Calculated properties

r2SCAN with HSE06 band edges run on alpha-BeO, rhenium dopant on a beryllium site (Re_Be) (remark: spin-orbit coupling matters here, and is left out; less sure for a partly filled d or f shell; an unsure finite-size correction; a charge may not be stable; the host's gap may be too narrow) finished: (−2/−3) triple acceptor level above the valence band = 7.83 eV, (−2/−3) triple acceptor level below the conduction band = 1.73 eV, (−3/−4) transition level above the valence band = 8.75 eV, (−3/−4) transition level below the conduction band = 0.82 eV, (−4/−5) transition level above the valence band = 8.94 eV, (−4/−5) transition level below the conduction band = 0.63 eV
DFT-r2SCAN run on 4H-SiC in P63mc, Ti on Si's site next to interstitial H, in its lowest form at each charge (remark: not checked against measurements) finished: (+1/−1) transition level above the valence band = 1.43 eV, rate of change with pressure of E_T − E_V for the (+1/-1) level = -6 meV/GPa, ∂(E_CBM − ε(+1/-1))/∂P = 8 meV/GPa
DD-RSH-CAM run on rhombohedral Bi2Se3 in R-3m, Ge on Se's site, on the 6c site with 3 Bi neighbours at a mean 2.85 Å (remark: spin-orbit coupling matters here, and is left out; a less sure level; may be too deep; this method missed its lab check) finished: (+4/+3) transition level above the valence band = 0.48 eV, (+4/+3) transition level below the conduction band = 0.27 eV
DFT-HSE06 run on zircon-type HfSiO4, gadolinium dopant on a silicon site (Gd_Si) (remark: a charge may not be stable; the host's gap may be too narrow; not checked against measurements; 4f levels left out) finished: (+1/0) donor level above the valence band = 1.76 eV, (+1/0) donor level below the conduction band = 5.48 eV, (0/−1) acceptor level above the valence band = 1.92 eV, (0/−1) acceptor level below the conduction band = 5.33 eV
DFT-r2SCAN run on rutile SnO2 in P42/mnm, #136, technetium dopant on a tin site (Tc_Sn), charge-state-specific ground-state geometry (remark: not checked against measurements) finished: (+2/+1) double donor level above the valence band = 0.32 eV, rate of change with pressure of E_T − E_V for the (+2/+1) level = 3 meV/GPa, ∂(E_CBM − ε(+2/+1))/∂P = 50 meV/GPa
DFT-HSE06 run on α-Al2O3, lanthanum dopant on an aluminum site (La_Al), charge-state-specific ground-state geometry (remark: not checked against measurements) finished: (+2/+1) double donor level above the valence band = 0.36 eV, rate of change with pressure of E_T − E_V for the (+2/+1) level = -10 meV/GPa, ∂(E_CBM − ε(+2/+1))/∂P = 61 meV/GPa
G0W0 from r2SCAN + r2SCAN relaxation energies run on B-Ta2O5, boron dopant on an oxygen site (B_O), 8f Wyckoff site, 2 Ta neighbours, mean distance 1.92 Å (remark: a charge may not be stable; the host's gap is unsure; the carriers probably lie mostly on the host's atoms; a doubtful quasiparticle; not converged with the cell's size; not checked against measurements) finished: (−2/−3) triple acceptor level above the valence band = 4.91 eV
DFT-HSE06 run on rhombohedral Sb2Te3 in R-3m, interstitial O (remark: an unsure finite-size correction; a lower state may be missing; spin-orbit coupling matters here, and is left out; this method missed its lab check) finished: (0/−2) transition level above the valence band = 0.10 eV
PBEsol on r2SCAN geometries run on amorphous AlN with one added Sb atom, averaged over cells with only the lowest-energy site of each counted (remark: not checked against measurements; a learned potential made the glass; charge or spin leaves the guest in some cells) finished: (+1/0) donor level above the valence band = 1.92 eV, (0/−1) acceptor level above the valence band = 1.97 eV
DFT-HSE06 run on rhombohedral AlLaO3, tungsten dopant on an aluminum site (W_Al) (remark: spin-orbit coupling matters here, and is left out; less sure for a partly filled d or f shell; r2SCAN misplaces the host's 4f levels; the host's gap may be too narrow) finished: (+3/+2) triple donor level above the valence band = 2.96 eV, (+3/+2) triple donor level below the conduction band = 2.52 eV, (+2/+1) double donor level above the valence band = 3.50 eV, (+2/+1) double donor level below the conduction band = 1.98 eV, (+1/0) donor level above the valence band = 4.04 eV, (+1/0) donor level below the conduction band = 1.44 eV
DFT-HSE06 run on cubic Sc2O3 in Ia-3, interstitial Ta (remark: a lower state may be missing; spin-orbit coupling matters here, and is left out; less sure for a partly filled d or f shell; the host's gap may be too narrow; this method missed its lab check) finished: (+2/+1) double donor level above the valence band = 3.95 eV, (+2/+1) double donor level below the conduction band = 1.76 eV, (+1/0) donor level above the valence band = 4.31 eV, (+1/0) donor level below the conduction band = 1.40 eV, (0/−1) acceptor level above the valence band = 5.14 eV, (0/−1) acceptor level below the conduction band = 0.57 eV
HISS run on ZrHfO4 in Pc, #7, carbon dopant on an oxygen site (C_O), O site, CN = 2 Hf + 2 Zr, ⟨d⟩ = 2.19 Å, M = 0 μB (q = +2) and 1 μB (q = +1), metastable geometry for q = +1 (remark: it has rearranged away from the named sites; one charge is never the lowest (negative U); this method missed its lab check) finished: (+2/+1) double donor level above the valence band = 5.07 eV, (+2/+1) double donor level below the conduction band = 1.42 eV